Computed values

## Be1 S2 Zn1 (110) (space group Pmn2_1), 9.7 Å thick layer
HSE12s results
calculated E_g (direct): 3.170 eV

## Se4 Ta1 W1 (space group Pmma), two-dimensional crystal, 2 layers thick
HISS results
density of states within about 0.2 eV of the Fermi energy: 0.354 states/eV per atom